Calculated properties

RaWN3 in C2/m by r²SCAN -> mh* normal to the bc plane 1.7 m₀, effective mass of holes in the b direction 2.4 m₀, hole effective mass along c 4.0 m₀
Rb2SbBr5 in I4mm by r2SCAN+rVV10 -> size of the Sb NMR quadrupolar coupling CQ 222 MHz, maximum antimony nuclear quadrupole resonance (NQR) frequency 66.5 MHz
Sc2CaSe4 in P2/m by r2SCAN+rVV10 -> second-order elastic constant C11 114 GPa, second-order elastic constant C12 27.4 GPa, second-order elastic constant C13 32.1 GPa, second-order elastic constant C22 112 GPa, second-order elastic constant C23 25.9 GPa, second-order elastic constant C33 79.1 GPa
Ti5VAu2 in P-4m2 by r²SCAN -> plasma energy ħω_p 1.92 eV, rms Fermi velocity ⟨v_F²⟩^(1/2) 1.88 ×10⁵ m/s, interconnect figure of merit ρλ 26.6 ×10⁻¹⁶ Ω m², lowest free-carrier plasma energy 1.63 eV, ωp,max 2.05 eV, ρλ along the most favorable axis 23.6 ×10⁻¹⁶ Ω m²
VGa2CaO6 in C2/c by r2SCAN+U -> mean Bader charge on calcium atoms 1.64 e, mean Bader charge on gallium atoms 1.98 e, mean Bader charge on vanadium atoms 2.12 e, mean Bader charge on oxygen atoms -1.29 e
Ir6Zn5Ga in Immm by r²SCAN -> reflectance trough wavelength 610 nm, reflectivity at the dip 33 %
NbKB2O6 in Pmn2_1 by HSE -> calculated band-gap energy 4.9 eV
Na3LiN4O12 in R32 by r²SCAN -> electron effective mass mn* (density of states) 2.2 m₀, effective density of states for electrons at T = 300 K 8.1e+19 cm⁻³, energy of the next conduction band above the lowest one 0.63 eV, effective mass of a hole (m*h) 13 m₀, hole density-of-states effective mass 30 m₀, valence band effective density of states Nv at 300 K 4.1e+21 cm⁻³
ZnRu6Hf5 in Immm by r²SCAN -> ρ × λ (worst axis) 18.1 ×10⁻¹⁶ Ω m²
RhLi2H4 in I4/mmm by r²SCAN -> real permittivity ε′ at 633 nm 1.2, ε2 at 633 nm 9.6
GaInPt6Ba2 in R-3m by r²SCAN -> 5p orbital population per Ba atom (occupied states) 6.0, Ba 5p-band center vs. EF (occupied states) -13.81 eV, 5d orbital population per Pt atom (occupied states) 9.1, Pt 5d-band center vs. EF (occupied states) -2.95 eV, 5s orbital population per In atom (occupied states) 1.3, In 5s-band center vs. EF (occupied states) -6.39 eV
Ba2Zn4In3Ge in P-4m2 by r²SCAN -> 5p orbital population per Ba atom (occupied states) 6.0, Ba 5p-band center vs. EF (occupied states) -13.55 eV, 3d orbital population per Zn atom (occupied states) 10, Zn 3d-band center vs. EF (occupied states) -7.33 eV, 5s orbital population per In atom (occupied states) 1.6, In 5s-band center vs. EF (occupied states) -5.38 eV